{"formula": "gas-phase reaction Zn(dmp)2 → Zn(dmp) + dmp", "case": "dmp: 3-dimethylaminopropyl", "xc": "a collision-limit estimate on PBE0-D3(BJ)", "remark": "not checked against measurements", "maximum possible log10 k∞ at 200 °C, k∞ in s⁻¹": -12.1, "maximum possible log10 k∞ at 300 °C, k∞ in s⁻¹": -6.1, "maximum possible log10 k∞ at 400 °C, k∞ in s⁻¹": -1.9}
{"formula": "gas-phase reaction RuF4 → RuF3 + F", "xc": "a collision-limit estimate on ωB97M-V//PBE0-D3(BJ)", "remark": "not checked against measurements", "maximum possible log10 k∞ at 200 °C, k∞ in s⁻¹": -18.3, "maximum possible log10 k∞ at 300 °C, k∞ in s⁻¹": -12.1, "maximum possible log10 k∞ at 400 °C, k∞ in s⁻¹": -7.7}